DFT results

gaseous SiH2(NEtMe) (name: (ethylmethylamido)dihydridosilicon) was studied in ωB97M-V without VV10//ωB97X-D3(BJ), where its net dipole moment equals 1.70 D.
the CsCl-type IrAl(110) / C11b WSi2(110) junction (layers listed bottom to top, 11:8 commensurate supercell, up to 1.9% strain, close-packed directions misaligned by 13° between successive crystals) was studied in PBEsol + Landauer transport (remark: the same calculation in r2SCAN missed its lab check on sharp joins of pure metals; an idealized interface; sensitive to the cell, as the crystal has few channels), where its areal resistance equals 20.1 fΩ m², its ⟨R⟩ for electrons incident from the bottom IrAl equals 88.2 %, its average reflection probability of electrons arriving from the overlying WSi2 equals 70.6 % and its Landauer conductance per unit area equals 0.03952 ×10¹⁵ S/m².
gaseous Mo(C6H6) (name: (benzene)molybdenum) was studied in ωB97X-D3(BJ), where its Hirshfeld charge q(Mo) equals 0.41 e and its Hirshfeld charge on the benzene ligand equals -0.41 e.
Within DFT-r2SCAN, intact In–O bond near the amorphous Al2O3/amorphous InGaZn4O7 interface (2.0 Å into the amorphous InGaZn4O7 from interface 2, total charge 0, reaction: among the atoms of In-O + HF, a step that breaks In-O, Zn-F, Zn-O, Zn-O, O-H and Al-O and forms In-F, Zn-O, Zn-O, Zn-F, O-Al, Al-O and O-H) (remark: one path at one site in one model; a more direct path may be much lower; only H's modes are counted; not checked against measurements) is found to have a zero-point vibrational energy (ZPVE) correction to the forward barrier height, with H of -0.069 eV, a zero-point energy correction to the forward activation energy, with deuterium of -0.049 eV, a zero-point contribution to the barrier of the back reaction with hydrogen of -0.079 eV, a ΔE_ZPE,rev (D) of -0.056 eV, a ZPE correction to the reaction energy (H) of 0.010 eV and a zero-point energy correction to the reaction energy, with deuterium of 0.007 eV.
a single gas-phase pair of neutral B and S atoms (zero of energy at infinitely separated atoms, lowest electronic state obtained) was studied in scalar-relativistic MP2 (remark: not checked against measurements), where its interaction energy at a separation of 0.7 Å equals 91.28 eV, its interaction energy at a separation of 0.8 Å equals 58.50 eV, its interaction energy at a separation of 0.9 Å equals 35.23 eV, its interaction energy at a separation of 1 Å equals 18.93 eV, its interaction energy at a separation of 1.1 Å equals 8.177 eV and its interaction energy at a separation of 1.2 Å equals 1.446 eV.
the reaction in which the F⁻ anion, accompanied by the NH4⁺ cation, splits the Si–C bond of Si(OH)3–CH3 (a cluster model of a low-dielectric-constant organosilicate) in water (with 3 extra water molecules treated explicitly, 1 mol L⁻¹ preassembled etchant, via an associative pathway) was studied in LC-ωPBE-D3(BJ)/SMD//B3LYP-D4 (remark: this method missed its lab check), where its maximum Gibbs energy rise from the reactants or any minimum to a later transition state at 25 °C equals 175.5 kJ/mol and its common logarithm of the transition-state theory (TST) rate per bond per second with 1 molar pre-associated etchant at 25 °C equals -18.0.
Within harmonic transition-state theory on RPBE//rev-vdW-DF2, AlCl* → Al* + Cl* on Ni(111) is found to have a log10 k_fwd (s⁻¹) at 200 °C of -0.7, a log10 k_fwd (s⁻¹) at 300 °C of 1.6, a log10 k_fwd (s⁻¹) at 400 °C of 3.3, a log10(k_rev/s⁻¹) at 300 °C, per site at unit coverages of 11.1 and a log10 γ at 300 °C, γ = reaction probability per gas-surface collision of 0.0.
Within ωB97M-V//ωB97X-D3(BJ), gaseous LiH (name: lithium hydride) (remark: more diffuse functions might bind the anion more) is found to have an anion energy change on optimisation from the neutral molecule's geometry of -0.02 eV.
H-doped β-Ga2O3 (C2/m, 1.67% of O sites substituted, 9.5×10²⁰ cm⁻³) (ordered array of neutral impurities, 3 nearest-neighbor Ga of which 1 tetrahedral, pure host's r2SCAN lattice, local symmetry Cs, spin-orbit coupling neglected) was studied in HSE06 on r²SCAN geometries (remark: not checked against measurements; another form is close in energy, and other methods may prefer it), where its electron–dopant scattering potential (rms matrix element × cell volume) for states 0.67 Å⁻¹ apart and 1.19 eV from the band edge equals 110 eV Å³.
A Si atom (bonded to 4 O at 1.60 to 1.63 Å; 3.0 Å from the defect's centre; 5.7 Å into the amorphous SiO2 from the interface) at a Si dangling bond (backed by three O) (charge 0; spin moment 1 μB; 3.3 Å into the amorphous SiO2 from the interface) in a stack of structural model 4 of SiO2 on (001)-oriented Si was studied in r²SCAN ΔSCF on HSE06 geometries (remark: atoms' shifts narrowly missed their lab check; one small model of the interface; the mean of any spin-split line; the frozen core made Si's shifts 12% too large in test molecules; includes this model's interface dipole), where its Si 2p core-level binding-energy shift ΔEB from the average peak position inside the pristine silicon equals 3.89 eV.
Within DFT-r2SCAN, F hopping between interstitial positions in AuAl2 intermetallic (Fm-3m) (rate-limiting transition state for 3D diffusion, F adjacent to 3 Al) is found to have a vibrational quantum of F for the lower of two modes orthogonal to the reaction coordinate (rigid host) of 25 meV and a higher vibrational energy ħω of F perpendicular to the migration path (host atoms fixed) of 39 meV.
The reaction O-H* + SiMe3(NMe2) → O-SiMe2(NMe2)* + CH4 (first ligand exchange) on amorphous SiO2 surface bearing 4.1 OH groups per nm² (A = 1.45 nm² per surface cell) was studied in ωB97M-V//r²SCAN+rVV10 (remark: not checked against measurements; one patch of a glass that a learned potential made), where its adsorption energy before reaction (negative if bound) equals -1.08 eV, its energy change on going from the separated reactants to the separated products equals -1.89 eV, its reaction energy from separated reactants to separated products, best site found equals -2.13 eV, its reaction energy excluding product desorption (separated reactants to adsorbed products) equals -2.11 eV and its desorption energy of the gaseous product equals 0.22 eV.
the dissociation of adsorbed CHCHCHCHC into adsorbed CCHCHCHC and H on Co(0001) was studied in RPBE//rev-vdW-DF2 (remark: not checked against measurements), where its energy change of the surface reaction, each species adsorbed on its own equals -0.60 eV.
Within optB88-vdW//rev-vdW-DF2, the reaction Al(CH3CH(CH2)CH3)3Cl* + RhCl2* → Al(CH3CH(CH2)CH3)2Cl* + Rh(CH3CH(CH2)CH3)Cl2* on Al/Rh-terminated RhAl(110) (remark: this method puts whole depositions too far uphill; an adsorbate has partly split) is found to have an energy change of the surface reaction, each species adsorbed on its own of -0.74 eV.
Within rev-vdW-DF2, the reaction BHBr* → BBr* + H* on Mo(321) (remark: the barrier may be too low, as DFT didn't follow the whole path) is found to have a B-H bond length in the transition state (breaking bond) of 1.84 Å, an absolute value of the transition-state imaginary frequency, frozen slab of 518 cm-1, a net Bader charge of the adsorbate at the transition state of -0.94 e and a change in forward activation energy on including zero-point energy of -0.07 eV.
Within r²SCAN+rVV10, the reaction Ru(tmm)(CO)3 → Ru(tmm)(CO)2* + CO (Ru(tmm)(CO)3 = tricarbonyl(trimethylenemethane)ruthenium) at a full inhibitor layer of acetic acid (bound by AcOH + NH2* → C2H3O2* + NH3; 4.3 per nm²) on a-Si3N4 surface bearing 4.3 NH2 groups and 4.3 NH groups per nm² (A = 1.16 nm² per cell) (remark: not checked against measurements; its edge-sharing tetrahedra may be unusually reactive; one patch of a glass that a learned potential made; the slab has a lower form) is found to have a ΔEr for non-interacting reactants going to non-interacting products of 1.38 eV.
Within r²SCAN+rVV10, W(CO)6 adsorbed on Si0.5Ge0.5(100) with OH on the Si and H on the Ge of each dimer, on alternate sides of the row (associative (non-dissociative) adsorption at 0.82 nm⁻²) (remark: one random arrangement of the alloy) is found to have a distortion energy of the surface on adsorption of 0.04 eV, an adsorbate distortion energy of 0.01 eV, an adsorbate-surface interaction energy E_int at the adsorbed geometry of -0.68 eV and a nonlocal dispersion contribution to the adsorption energy of -0.41 eV.
dissociative electron capture by W(PF3) in the gas phase to form W⁻ and PF3 was studied in CCSD(T)//ωB97X-D3(BJ) (remark: not checked against measurements; includes a large, rough spin-orbit shift; a ground state's spin is unsure), where its thermochemical threshold at 0 K equals -0.23 eV.
Within PBE0-D3(BJ)//ωB97X-D3(BJ), gas-phase BF(NH2)⁺ production via e⁻ + BF(NH2)2 → BF(NH2)⁺ + NH2 + 2e⁻ (remark: not checked against measurements) is found to have a thermochemical threshold at 0 K of 12.70 eV.
the gas-phase reaction SiH3(iBu) → SiH2 + isobutane was studied in ωB97M(2)//PBE0-D3(BJ) (remark: the same calculation in ωB97M-V missed its lab check), where its enthalpy of activation at 298 K (one step) equals 295.6 kJ/mol.
The ligand transfer F* + Zn(C2H5)2 → C2H5* + ZnF(C2H5), which hands C2H5 to a top Zn atom (originally bonded to 4 F and 1 O) on surface-fluorinated wurtzite ZnO(10-10), θ(F) = 11.9 nm⁻² (surface area of 1.34 nm² per cell) was studied in rev-vdW-DF2//r²SCAN+rVV10 (remark: r2SCAN+rVV10 missed its lab check on barriers; its electronic state is in doubt; other bonds change too; the saddle may be that of another motion; the surface is metastable, as it has a lower form), where its ΔE‡ relative to the adsorbed state equals 0.26 eV and its overall barrier including desorption (largest rise from any state to a later one) equals 0.73 eV.
RuCp2 adsorbed on Si(111), with one CH3 on each top Si atom (coverage 0.87 per nm², intact) was studied in ωB97M-V//r²SCAN+rVV10 (remark: not checked against measurements), where its adsorption energy, negative when adsorption is favourable equals -0.45 eV.
An ordered monolayer of the alkyne C10H18 (R-C≡CH → RCC* + ½ H2, R = octyl) on bare Cu(111) was studied in optB88-vdW on rev-vdW-DF2 geometries (remark: this kind of calculation missed its lab check), where its most favourable monolayer density in terms of energy per molecule (of 3.64, 4.55 and 5.21) equals 3.64 molecules/nm².
Within detailed balance with unit sticking on rev-vdW-DF2, MoO2Cl adspecies on the Si termination of Mo5Si3(110) (remark: this method missed its lab check on binding energies) is found to have a base-10 logarithm of the desorption rate constant in s⁻¹ at 200 °C of -23.6, a base-10 logarithm of the desorption rate constant in s⁻¹ at 300 °C of -16.1 and a base-10 logarithm of the desorption rate constant in s⁻¹ at 400 °C of -10.9.
Within PBE0-D3(BJ) on r²SCAN+rVV10 geometries, the reaction Al-O + NH3 → Al-NH2 + H-O of one molecule with one Al-O bond in amorphous HfAl2O5 (at one 1.8 Å bond picked for a low transition state, with the attacked Al bonded to 4 O, and the leaving O to 3 Al at angles of 120° and 131° to the bond) (remark: barely checked against measurements; a learned potential made the glass; other bonds change too; probably about 0.2 eV too low, to judge by coupled cluster on molecules; the search is unsure in glasses with a metal; includes a lasting rearrangement of the glass) is found to have an E(TS) − E(free molecule) − E(empty glass) of 0.53 eV.
Within harmonic transition-state theory on RPBE//rev-vdW-DF2, the reaction SiHI3* → SiHI2* + I* on Ru/Si-terminated CsCl-type RuSi(110) (remark: it probably has a faster way to split; DFT didn't follow the whole path; the reactant is unbound in this method, so this means little) is found to have a log10 k_fwd (s⁻¹) at 200 °C of 10.1, a log10 k_fwd (s⁻¹) at 300 °C of 10.5 and a log10 k_fwd (s⁻¹) at 400 °C of 10.8.
the gas-phase ion-pair formation e⁻ + SbEt → Sb⁻ + C2H5⁺ + e⁻ was studied in B2GP-PLYP-D3(BJ)//ωB97X-D3(BJ) (remark: not checked against measurements), where its thermochemical threshold at 0 K equals 9.01 eV.
Within r²SCAN+rVV10, B(OEt)3 adsorbed on hydroxylated α-Al2O3(0001), with 15.3 bridging OH per nm² (associative (non-dissociative) adsorption at 0.73 nm⁻²) is found to have a d_min(H···O) for O-H···O hydrogen bonds donated by the surface of 2.05 Å and a largest change in carbon-oxygen bond length on adsorption of 0.013 Å.
Within DFT-r2SCAN, a Ga atom (bonded to 4 O; 3.83 Å from the defect) at an O vacancy (charge +2; the missing O was bonded to 1 In and 2 Ga; nearest metals Ga at 2.2 Å, In at 2.5 Å, Ga at 2.7 Å, Ga at 3.2 Å and In at 3.7 Å) in amorphous phase of InGaZnO4 (3 K/ps quench) (remark: such values missed their lab check; a learned potential made the glass; includes a lasting rearrangement of the glass) is found to have a C_Q (e²qQ/h) of ⁷¹Ga of -23.4 MHz and an asymmetry parameter η of the electric field gradient tensor of 0.69.
The reaction Si2H6(g) → Si2H5* + H* (dissociative adsorption; Si2H5 goes to the Ga atom and H to the Si atom) at the two atoms of one dimer (bare Si and bare Ga) on clean Si(001)-(2×1) surface (A = 2.36 nm² per surface cell) was studied in r²SCAN+rVV10 (remark: one fragment hasn't reached its own site; other bonds change too), where its ΔE_ZPE of the product state, referenced to the separated reactants equals 0.01 eV.
gaseous InH2(NHMe) (name: dihydrido(methylamido)indium) was studied in CCSD(T)//ωB97X-D3(BJ) (remark: not checked against measurements), where its IP_vert equals 8.49 eV, its IE_ad equals 7.94 eV, its adiabatic electron affinity equals 0.34 eV and its first VDE of the corresponding monoanion equals 1.03 eV.
Within DFT-r2SCAN, an O atom (of a hydroxyl; neighbours Ga at 1.88 Å (which has 5 O), Zn at 2.20 Å (5 O); H at 0.964 Å; 0.96 Å from the defect) at interstitial H (charge -1; as a hydroxyl; nearest metals Ga at 2.6 Å, Zn at 2.7 Å, Ga at 3.1 Å, Ga at 3.2 Å and Ga at 3.3 Å) in non-crystalline Ga-Zn oxide of metal composition Ga:Zn = 5:1 (remark: such values missed their lab check; a learned potential made the glass; metals trap two of the electrons, and in HSE06 such forms are almost never as stable as charge +1; includes a lasting rearrangement of the glass) is found to have a ¹⁷O quadrupole coupling constant (C_Q) of -6.98 MHz and an asymmetry parameter η of the electric field gradient tensor of 0.35.